| Crystal | Space group | Method | Remark | Result |
|---|---|---|---|---|
| Ag$_{2}$In$_{2}$MgSr | #164 | HISS+SOC | - | bulk modulus 46 GPa |
| CuAg | P4/nmm | r²SCAN+D4 | doubtful: it includes the strain energy of another functional's geometry | formation energy 0.08 eV per atom |
| MgCdPtO4 | Imma | SevenNet-l3i5 (machine-learned potential) | - | volume 12.7 Å³ per atom |
| ordered HgS$_{0.6}$Te$_{0.4}$ | #44 | HSEsol | - | calculated band gap 0.00 eV |
| As$_{4}$MoTaW$_{2}$ | #25 | PBEsol | - | density of states within about 0.2 eV of the Fermi level 0.517 states/eV per atom; shear modulus (Hill average) 113.5 GPa; Young's modulus (Hill average) 287.6 GPa; Poisson's ratio (Hill average) 0.267; longitudinal speed of sound in a polycrystal 5.423 km/s; transverse speed of sound in a polycrystal 3.058 km/s |
| GeSe$_{2}$Zn | #160 | r²SCAN+rVV10 | - | lattice constant a 3.926 Å; lattice constant c 21.28 Å; density 5.190 g/cm³; mean distance to the nearest neighbour 2.498 Å |
| Pd2In | R3m | HSE06 | without LO-TO splitting | highest zone-center phonon 206 cm⁻¹ |
| MoO$_{6}$Y$_{2}$ | #121 | vdW-DF-cx | - | hole mass (harmonic mean over directions) 2.551 m_e |